Computed values

At the HSE06 level, Re on Hf's site in monoclinic HfO2 (space group P21/c) (net spin 3 μB at charge 0 and 2 μB at charge -1) (remark: such values missed their lab check) shows a structural relaxation energy of the q = 0 state from the atomic positions of the q = -1 state of 0.85 eV, a HR factor, q = 0, starting at the q = -1 geometry of 16, an effective mode energy in charge state 0, one-dimensional 0/-1 configuration coordinate of 46 meV, a structural relaxation energy of the q = -1 state from the atomic positions of the q = 0 state of 0.81 eV, a HR factor, q = -1, starting at the q = 0 geometry of 16 and an effective mode energy in charge state -1, one-dimensional 0/-1 configuration coordinate of 43 meV.

At the PBEsol ΔSCF on r2SCAN+rVV10 geometries level, an O atom (in C5MoO5; bonded to C and Mo) of reacted Mo(CO)6 (split into C5MoO5 (on Co) and CO (on Co)) on bare Co(0001) (coverage 1.19 per nm²) (remark: not checked against measurements; other products may be lower) shows an O 1s XPS chemical shift (work function of the adsorbate-free surface added) from O bound to C in gas-phase molybdenum hexacarbonyl of -3.52 eV.

According to r2SCAN, substitutional Si on Mo sites at the MoSi2(110)/TiN(111) interface (tetragonal MoSi2, Ti-terminated TiN) (one antisite atom per 0.71 nm², matched at 4:9 surface cells, rotated by 0.1°, TiN strained by 0.9% and 0.6%) (remark: this method missed its lab check; an idealized interface, with no sites tried inside the TiN; the conductor would break within itself first) has a Rice–Wang ΔW per antisite atom segregated to the MoSi2 fracture surface (negative if embrittling) of -0.44 eV and a ΔW_sep per area (antisite on the MoSi2 fracture surface) of -0.10 J/m².

At the ωB97M-V//r2SCAN+rVV10 with a CCSD(T) cluster correction level, the reaction SiH4 → SiH3* + H* (opening one of the surface's Si-Si bonds) on H-passivated Si(100)-2×1 with each dimer atom bonded to one H (1.18 nm² cell) (remark: r2SCAN+rVV10 missed its lab check on barriers) shows a transition-state energy relative to the separated reactants of 2.32 eV.

At the ωB97M-V//ωB97X-D3(BJ) level, dissociative electron ionisation of an isolated BFI molecule into BF⁺, atomic iodine and 2 outgoing electrons (remark: not checked against measurements) shows a thermochemical onset at 0 K of 12.17 eV.

At the rev-vdW-DF2 level, the reaction Mo(C6H6)* + O* → Mo(cyclo[CCHCHCHCHCH])* + OH* on Mo(110) shows a d(C–H) at the transition state for the bond being cleaved of 1.56 Å, a r(H···O) of the newly forming bond in the transition structure of 1.17 Å, a magnitude of the imaginary frequency at the transition state in the rigid-slab approximation of 1126 cm^-1, a net Bader charge of the adsorbate at the transition state of -1.99 e and a ZPE correction to E_a,fwd of -0.12 eV.

At the RPBE//rev-vdW-DF2 level, CF3* → CF2* + F* on Cu(111) (remark: not checked against measurements) shows a surface reaction energy ΔE, each adsorbate in its own cell of 0.44 eV.

According to LAK on r2SCAN geometries, an O atom (bonded to 1 In, 1 Ga and 3 Zn; 3.32 Å from the defect) at an O vacancy holding one H (charge -1; as H on metal; the missing O was bonded to 1 Ga and 3 Zn; nearest metals Zn at 1.8 Å, Zn at 1.9 Å, Zn at 2.0 Å, Ga at 3.0 Å and In at 3.3 Å) in amorphous InGaZnO4 (a-InGaZnO4) (remark: such values missed their lab check; a learned potential made the glass; it may ionize in a larger cell; metals trap two of the electrons, and in HSE06 such forms are almost never as stable as charge +1) has an oxygen-17 quadrupolar coupling C_Q of 2.75 MHz.

At the rev-vdW-DF2 level, the reaction Ni(CH2CHCH2)Cp(g) + 2 SiH3CH3(g) → NiSi2(s) + 5 C2H2(g) + 6 H2(g) (remark: this method missed its lab check, putting depositions too far uphill) shows a reaction energy from total electronic energies of 10.79 eV, a Gibbs free energy of reaction at 200 °C and 1 bar partial pressure of each gas of 4.65 eV, a Gibbs free energy of reaction at 300 °C and 1 bar partial pressure of each gas of 3.59 eV and a Gibbs free energy of reaction at 400 °C and 1 bar partial pressure of each gas of 2.51 eV.

According to r2SCAN, an O atom (bonded to 4 In; 2.54 Å from the defect) at an O vacancy (charge +2; the missing O was bonded to 3 In and 1 Zn; nearest metals Zn at 2.1 Å, In at 2.2 Å, In at 2.3 Å, In at 2.3 Å and Ga at 3.4 Å) in amorphous 10:1:1 indium-gallium-zinc oxide (remark: such values missed their lab check; a learned potential made the glass) has an oxygen-17 quadrupolar coupling C_Q of 3.41 MHz and an EFG asymmetry parameter η of 0.72.

At the r2SCAN on HSE06 geometries level, interstitial O in monoclinic ZrO2 (space group P21/c) (charge -1, spin 1/2, about C1 symmetry, nucleus: O with 1 O at 2.04 Å and 3 Zr at 2.10 to 2.21 Å, 2.04 Å from the atom with the most spin) (remark: this charge is never the stable one; in a test radical the isotropic part was over 25% off the all-electron value) shows a ¹⁷O isotropic hyperfine coupling constant of -70.6 MHz and an electron–nuclear dipolar coupling constant T for ¹⁷O (A∥ = A_iso + 2T) of -64.0 MHz.

At the HSE06//r2SCAN+rVV10 level, the hydroxylated (0001) surface of α-Al2O3, carrying 15.3 bridging OH per nm², with 0.7 HF per nm² adsorbed (1.37 nm² cell) (remark: a rebuilt layer, which a real surface needn't reach) shows an E_vac(modified) − E_vac(unmodified), each relative to the potential deep in the slab of 0.09 eV.

At the scalar-relativistic r2SCAN level, a neutral Fe atom interacting with a neutral Se atom in vacuum (lowest electronic state found, positive if the Se end is positive) shows a dipole moment at R = 0.25 Å of -0.10 D, a dipole moment at R = 0.3 Å of 1.07 D, a dipole moment at R = 0.35 Å of 0.70 D, a dipole moment at R = 0.4 Å of 0.78 D, a dipole moment at R = 0.45 Å of 3.08 D and a dipole moment at R = 0.5 Å of 4.34 D.

According to r2SCAN, the Cu_Si defect in low quartz (silica) (in its lowest form at each charge) (remark: the supercell may bias an open shell's anisotropy; not checked against measurements) has a ∂E^f/∂ε_biax, (001) plane, tensile ε > 0, q = -1, E_F = VBM of -52 meV/%, a minimum ∂E_form/∂ε over orientations, uniaxial tension along [100] with lateral relaxation, charge state -1, Fermi level at E_v of -30 meV/% and a max. dE_f/dε over orientations (uniaxial stress ∥ [100], tensile ε > 0, q = -1, E_F = E_VBM) of -4 meV/%.

According to DD-PBE0 on HSE06 geometries, the Cr_Si defect in 4H-silicon carbide (space group P63mc, No. 186) (4H polytype, charge +1, spin 1/2, on the hexagonal site of Si, about C1 symmetry, nucleus: Si with 4 C at 1.87 to 1.91 Å, 3.1 Å from the atom with the most spin, the lower in isotropic coupling's size of 2 such) has a spin density integrated over the atom's Voronoi cell of 0.004 electrons.

According to DD-PBE0 on r2SCAN geometries, an extra Li atom in porous organosilicate dielectric (SiCOH) with 2 CH3 : 3 Si (mean over cells' lowest sites) (remark: not checked against measurements; the glass is a bond-switching model) has a (+/0) defect level above the top of the valence band of 8.42 eV.

At the BEEF-vdW on rev-vdW-DF2 geometries level, an ordered monolayer of the alcohol C4H10O (R-OH → RO* + ½ H2, R = butyl) on pristine (0001) facet of Ru (5.29 molecules per nm², 1 per cell) (remark: not checked against measurements) shows a monolayer formation energy per molecule from the uncoated substrate and the vapor (negative values favorable) of -0.61 eV and a substrate work function before coating of 5.23 eV.

According to ωB97M-V/SMD//B3LYP-D4, the first intermediate in the aqueous cleavage of the Si-Si bond of Si(GeH3)2(OH)-SiH3 (a cluster model of SiGe) by F⁻ (3 further explicit waters, etchant at 1 mol/L, associative path; at this point: adduct) has a Wiberg bond index (WBI) for the Si-Si bond to the departing group of 0.93, an intrinsic atomic orbital partial charge on the central silicon atom of 0.86 e, an IAO partial charge of the leaving silicon atom of 0.33 e and a Wiberg bond order of the new Si–F bond of 0.38.

According to TASK on r2SCAN geometries, β-phase Ga2O3 (C2/m) at a doping level of 1.6×10²¹ cm⁻³ (La substituting for 4.17% of the Ga atoms) (periodic array of neutral dopants, site beside 6 O, at the undoped r2SCAN lattice, site symmetry m, no spin-orbit coupling) (remark: not checked against measurements) has a doped-to-undoped conduction band velocity ratio at the filling level for one electron per dopant, corrected for supercell band folding of 1.01, a conduction-band unfolding weight at the nominal Fermi energy for one electron per impurity of 91 %, a La character of the CB (at E_F for 1 e⁻ per dopant) of 0.6 % and a projected weight of the undoped conduction band on the atom to be replaced, at the level one electron per dopant would reach of 2.1 %.

At the RPBE on r2SCAN+rVV10 geometries level, one magnesium atom on free-standing graphene with a six-atom hole (one ring) whose 6 rim atoms each carry one hydrogen atom (remark: the same calculation in r2SCAN+rVV10 missed its lab check) shows an E_b at the lowest-energy site, relative to the free atom (positive = bound) of -0.05 eV, an E_TS − E_free atom for penetration through the sheet of 2.35 eV, an energy of the lowest-energy site referenced to the adatom on the pristine sheet of 0.00 eV and a relative energy of the pass-through transition state (zero: adatom on pristine sheet) of 2.29 eV.

According to harmonic transition-state theory on optB88-vdW//rev-vdW-DF2, *CH3CHCHC → *CH3CCHC + *H on the Co/Si-terminated CoSi(100) facet (remark: the same calculation in rev-vdW-DF2 missed its lab check on barriers) has a log10 of the forward rate coefficient in s⁻¹ at 200 °C of 6.1, a log10 of the forward rate coefficient in s⁻¹ at 300 °C of 7.3, a log10 of the forward rate coefficient in s⁻¹ at 400 °C of 8.2 and a log10 of the site-normalized backward rate constant in s⁻¹ at unit coverages, 300 °C of 8.8.

According to LAK on r2SCAN geometries, an In atom (neighbours O at 2.11, 2.12, 2.19, 2.21, 2.25 and 2.44 Å; nearest metal Ga at 3.10 Å; 4.38 Å from the defect) at an O vacancy (charge +1; the missing O was bonded to 1 In, 1 Ga and 1 Zn; nearest metals Ga at 1.7 Å, In at 2.3 Å, Zn at 2.4 Å, In at 2.9 Å and Zn at 3.2 Å) in amorphous 4:2:3 indium-gallium-zinc oxide (remark: not checked against measurements; a learned potential made the glass; it may ionize in a larger cell; the isotropic part lacks core polarization; this form is never the stable one in HSE06) has a ¹¹⁵In Fermi contact hyperfine coupling of 42.8 MHz, a ¹¹⁵In hyperfine coupling tensor principal component (smallest in magnitude) of 42.0 MHz, an intermediate-magnitude principal value of the ¹¹⁵In hyperfine tensor of 42.1 MHz and a principal ¹¹⁵In hyperfine coupling constant of greatest magnitude of 44.4 MHz.

According to PBE0-D3(BJ), the gas-phase reaction Mo(NEtMe)6 → Mo(NEtMe)5 + NEtMe has a Mo-N bond length to the leaving ligand in the reactant of 2.039 Å, a Σ(Wiberg-Mayer bond orders) to the leaving ligand of 0.84, a relaxed bond stiffness (inverse compliance) of the bond being cleaved of 232 N/m, a Bader charge of the leaving ligand in the reactant of -0.42 e and an unrelaxed electronic dissociation energy of 236 kJ mol⁻¹.

According to RPBE ΔSCF on r2SCAN+rVV10 geometries, a surface Ti atom (bonded to 8 Si, and to Cl and Al of the adsorbate; 0.1 Å above the adsorbate-free surface's top heavy atom) beside intact adsorbed AlCl3 on pristine (001) facet of C54-type TiSi2 (coverage 0.64 per nm²) (remark: its lab check passed, but had no case like this; the thin slab distorts; the surface is metastable, as it has a lower form; at best metastable, as a reacted form is lower; a bond of the surface opens) has a XPS chemical shift of Ti 2p3/2 from the substrate component of 0.77 eV.

At the r2SCAN level, a Ga atom (neighbours O at 1.84, 1.85 and 1.92 Å; H at 1.58 Å; nearest metal Zn at 3.00 Å; 1.58 Å from the defect) at interstitial H (charge -1; as H on metal; nearest metals Ga at 1.6 Å, Zn at 2.1 Å, Ga at 2.7 Å, Ga at 3.1 Å and Ga at 3.2 Å) in amorphous 1:2:1 indium-gallium-zinc oxide (remark: such values missed their lab check; a learned potential made the glass; usually not the lowest form at this charge; includes a lasting rearrangement of the glass) shows a ⁷¹Ga QCC (C_Q) of -22.9 MHz and an EFG asymmetry parameter η of 0.82.

At the r2SCAN level, an O atom (bonded to 3 In; 3.07 Å from the defect) at interstitial H (charge -1; as a hydroxyl; nearest metals Ga at 2.7 Å, Zn at 2.7 Å, In at 2.9 Å, In at 2.9 Å and In at 3.1 Å) in amorphous 2:2:1 indium-gallium-zinc oxide (remark: such values missed their lab check; a learned potential made the glass; metals trap two of the electrons, and in HSE06 such forms are almost never as stable as charge +1) shows an oxygen-17 quadrupolar coupling C_Q of 3.91 MHz and an EFG asymmetry parameter η of 0.15.

According to scalar-relativistic PBE0, a neutral Al atom interacting with a neutral P atom in vacuum (lowest electronic state found, head-on collision, by centre-of-mass energy) (remark: not checked against measurements) has a r_min(E = 1 eV) of 1.688 Å, a r_min(E = 3 eV) of 1.586 Å, a r_min(E = 10 eV) of 1.397 Å, a r_min(E = 30 eV) of 1.143 Å, a r_min(E = 100 eV) of 0.833 Å and a r_min(E = 300 eV) of 0.605 Å.

According to LAK with a full core hole on r2SCAN geometries, a hydroxyl's O at interstitial H (charge +1) in amorphous indium gallium oxide with an atomic In:Ga ratio of 1:1 (remark: such values missed their lab check; a learned potential made the glass; some sites include a lasting rearrangement of the glass) has a shift of the centroid of the O K-edge absorption (relative to the same atom without the defect, mean over the 3 sites where it's bonded to 3 In) of 0.95 eV and an O K-edge absorption centroid shift relative to the same atom without the defect, averaged over the 4 sites coordinated by 1 In and 1 Ga of 1.21 eV.

At the optB88-vdW on rev-vdW-DF2 geometries level, an ordered monolayer of the carboxylic acid C11H5F17O2 (R-COOH → RCOO* + H*, R = 1H,1H,2H,2H-perfluorodecyl, H* on a surface anion) on adsorbate-free Cu2O(111) (remark: not checked against measurements; a non-stoichiometric surface may be more stable; a small difference, which magnifies errors; at one density or more, includes a rearrangement of the surface; at one density or more, protons moved, so the layer isn't quite the equation's product) shows a ΔE_rxn per additional molecule for a coverage change from 2.15 to 3.23 nm⁻² (exothermic if negative) of -3.2 eV.

At the ωB97M-V//ωB97X-D3(BJ) level, gaseous Mn(allyl)2⁻ (anion of: bis(allyl)manganese) (remark: a ground state's spin is unsure) shows a ground-state multiplicity of 5.

According to r2SCAN+rVV10, SrZrO3 (perovskite, 8 f.u. cell, 2 Ca in place of Sr) (one quasi-random cell, stress-free, space group P21/m) (remark: not checked against measurements) has a normalized projection of the VBM onto O atoms of 0.95, a normalized projection of the CBM onto Zr atoms of 0.85, a normalized projection of the CBM onto O atoms of 0.07 and a normalized projection of the CBM onto Sr atoms of 0.07.

At the r2SCAN level, an O atom (bonded to 4 Zn; 2.85 Å from the defect) at an O vacancy holding two H (charge 0; as two H on metals; the missing O was bonded to 1 In and 3 Zn; nearest metals Zn at 2.0 Å, Zn at 2.1 Å, In at 2.4 Å, Zn at 2.6 Å and Zn at 2.6 Å) in amorphous In-Zn oxide (In:Zn = 1:5) (remark: such values missed their lab check; a learned potential made the glass) shows an oxygen-17 quadrupolar coupling C_Q of 1.65 MHz and an EFG asymmetry parameter η of 0.67.